Calculated properties

Within PBEsol+D3(BJ), a (010)-oriented ordered Mg0.5Zn0.5Te surface in Pna2_1, no. 33 (t_film = 8.9 Å) is found to have an electron affinity of 3.00 eV.

Within PBEsol, a (10-10)-cut slab of cadmium selenide CdSe (thickness t ≈ 11 Å) is found to have an electron affinity of 4.56 eV.